Al8As7Bi (Pmm2), substitutional Ga on the Al site (site 4 of 6), on 1 of 16 sublattice sites by DFT (PBEsol) -> cell parameter a 4.076 Å, unit-cell edge length b 8.158 Å, c lattice constant 11.50 Å, ⟨d_NN⟩ (dopant site, 4-fold coordination) 2.490 Å, change in average atomic volume -0.040 %
Re2MoO9 (Cmmm), F substituting for O (site 3 of 4), 5.56% F by DFT (PBEsol) -> cell parameter a 7.337 Å, unit-cell edge length b 12.75 Å, c lattice constant 3.804 Å, ⟨d_NN⟩ (dopant site, 2-fold coordination) 1.992 Å, change in average atomic volume 0.507 %